{"formula": "tetragonal Co1 Ga3 Ge1 Ho1", "sg": "#139", "xc": "r²SCAN+rVV10", "remark": "4f moments left out; the magnetic order is undecided", "net magnetic moment μ [μ_B/atom]": 0.11}
{"formula": "triclinic Ba8 F32 Ni7 Zn1", "sg": "#1", "xc": "r²SCAN+U", "remark": "the magnetic order is undecided", "maximum local magnetic moment [μB]": 1.73, "magnetization [T]": 0.03, "energy of the lowest non-ferromagnetic order relative to the ferromagnetic state [meV per magnetic atom]": -25}
{"formula": "Ca4Ni3(CN)2C", "sg": "C2/m", "case": "interstitial Br", "xc": "r2SCAN", "remark": "for that concentration alone", "binding energy of a single interstitial Br atom [eV]": 0.67}
{"formula": "CdZn2Se3", "sg": "Cc", "case": "As on Se's site", "xc": "the study of a defect (r²SCAN+rVV10, against HSE06's band edges, with one trapped carrier's self-interaction removed)", "ΔEf of the defect at midgap under optimal growth conditions for its formation [eV]": 0.65}
{"formula": "Sc5Sb4S", "sg": "R-3m", "xc": "r²SCAN+rVV10", "shear modulus G [GPa]": 46, "tensile modulus [GPa]": 114}
{"formula": "monoclinic Rh1 Ru5", "sg": "#8", "xc": "PBEsol", "calculated bandgap energy [eV]": 0.00}
{"formula": "kosmochlor (NaCrSi2O6)", "xc": "HSE06", "remark": "the magnetic order is undecided", "net magnetic moment μ [μ_B/atom]": 0.30}
{"formula": "SrSc4Pd5", "sg": "P4/mmm", "xc": "r2SCAN", "bulk modulus [GPa]": 96}
{"formula": "monoclinic O6 Sc1 Ta2", "sg": "#14", "case": "(11-1) surface", "xc": "r²SCAN+rVV10", "WF [eV]": 4.01}
{"formula": "Cu2MgSiSeS3", "sg": "Pmn21", "xc": "r2SCAN", "electron effective mass for density of states calculations [m0]": 0.26, "valence-band DOS effective mass [m0]": 2.04, "minimum CB to CB+1 separation ΔE_min around the CBM [eV]": 0.43, "minimum directional electron effective mass [m0]": 0.25, "effective electron mass mn* in the direction of largest mass [m0]": 0.32, "magnitude of the exchange splitting of the conduction band edge [eV]": 0.00}
{"formula": "cubic Mo1 Zn7", "sg": "#225", "case": "P_i defect", "xc": "r2SCAN", "remark": "sensitive to the k-mesh, with the framework broken", "binding energy of a single interstitial P atom [eV]": -1.23}
{"formula": "orthorhombic Be15 Pb1 S8 Se8", "sg": "#42", "xc": "r2SCAN", "electronic dielectric permittivity εel (r2SCAN meta-GGA)": 5.70}
{"formula": "EuGe2-type strontium digermanide", "case": "(02-21) surface", "xc": "r²SCAN+rVV10", "WF [eV]": 3.61}
{"formula": "rhombohedral As24 Ga31 Re1 Sb8", "sg": "#160", "xc": "r2SCAN", "shear modulus G [GPa]": 43, "tensile modulus [GPa]": 105}
{"formula": "α-cobalt", "sg": "#194", "case": "(20-21) surface", "xc": "r2SCAN", "surface energy per unit area [J/m^2]": 2.53, "lab value": "Co (β (HCP), P63/mmc): mean surface energy = 2.1 J/m²"}
{"formula": "monoclinic Hg24 Pd1 Se32 Zn7", "sg": "#5", "xc": "r2SCAN", "E_form [eV per atom]": -0.36}
{"formula": "cubic C7 V8", "sg": "#212", "case": "F_i defect", "xc": "r2SCAN", "binding energy of a single interstitial F atom [eV]": 2.87, "ΔV on adding one F atom [Å³]": 5.3, "change in total magnetic moment of the cell on adding one F atom [μB]": 0.00}
{"formula": "monoclinic Ba1 O8 V4", "sg": "#12", "xc": "HSE06 (on a learned potential's structures, which DFT didn't relax again where its forces were small, with any size correction from that potential's own relaxations, and in HSE06's lattice)", "HSE06-calculated migration energy Em of Cu_i along the easiest route [eV]": 0.908}
{"formula": "orthorhombic Ir2 O6 Sr1", "sg": "#62", "case": "(001) surface", "xc": "r2SCAN", "surface energy per unit area [J/m^2]": 1.12}
{"formula": "trigonal As2 Cl9 Cs3", "sg": "#164", "xc": "r²SCAN+rVV10", "bulk modulus [GPa]": 17}
{"formula": "Zn2HfO4", "sg": "P4122", "xc": "DD-r²SCANH with spin-orbit coupling", "excess of the smallest direct bandgap over the fundamental bandgap at the DD-r2SCANH level [eV]": 0.00}
{"formula": "CaNi3Ga2", "sg": "P6/mmm", "xc": "r²SCAN+rVV10, quasi-harmonic to first order", "mean linear thermal expansion coefficient at room temperature from r2SCAN [10⁻⁶/K]": 12.0, "average linear thermal expansion coefficient from 300 to 1000 K calculated with r2SCAN [10⁻⁶/K]": 12.7, "r2SCAN-calculated mean Grüneisen constant at room temperature": 1.61, "thermal pressure coefficient αK_T at room temperature calculated with r²SCAN [MPa/K]": 4.28}
{"formula": "tetragonal Co1 Ni1 Ta4", "sg": "#97", "xc": "r2SCAN", "E_form [eV per atom]": -0.22}
{"formula": "tetragonal Cu4 Rb1 S3", "sg": "#123", "case": "(102) surface", "xc": "r2SCAN", "surface energy per unit area [J/m^2]": 0.27}